Simulation summary

When a neutral Ni-on-S antisite (site 2 of 4) in Zr2NiS4 (Cm) (35-atom cell) is calculated with DFT-r2SCAN, the mean outward NN displacement Δr around the defect is -0.040 angstrom and the largest displacement of a host atom is 0.057 angstrom.
When a neutral Ga-on-Mn antisite defect in Mn-Ga-Al compound MnGaAl (P42/mmc, no. 131) (24-atom cell) is calculated with DFT-r2SCAN, the mean outward NN displacement Δr around the defect is 0.050 angstrom and the largest displacement of a host atom is 0.095 angstrom.
We ran DFT-r2SCAN on a neutral Te vacancy defect (4-fold site) in palladium telluride Pd3Te4 (C2/m, no. 12) (28-atom cell) and found that its mean outward NN displacement Δr around the defect is 0.114 angstrom and its largest displacement of a host atom is 0.230 angstrom.
We ran DFT-r2SCAN on a neutral Ga vacancy (site 1 of 5) in Ga7AlP8 (Pm) (32-atom cell) and found that its mean outward NN displacement Δr around the defect is -0.041 angstrom and its largest displacement of a host atom is 0.062 angstrom.